First-principles data

## La2ZnTiO6 [P21/c]
r2SCAN results
B$_{0}$: 165 GPa

## Al1 Cu9 Sr2 [Cmmm, #65]
r2SCAN results
B$_{0}$: 90 GPa

## I4 Mn1 Sn1 [C2/m, #12]
r2SCAN+U+rVV10 results
B$_{0}$: 17 GPa

## Mg2 Nb2 O7 [P2$_{1}$/c, #14]
r2SCAN results
B$_{0}$: 74 GPa

## CuGeAsS [R3m]
r2SCAN results
B$_{0}$: 76 GPa

## C2 Nb1 Ti1 [R$\bar{3}$m, #166]
PBEsol results
B$_{0}$: 294 GPa

## As2 S5 Tl4 [Cm, #8]
r2SCAN+rVV10 results
B$_{0}$: 22 GPa

## Se4 Ti1 V2 [C2/m, #12]
r2SCAN results
B$_{0}$: 72 GPa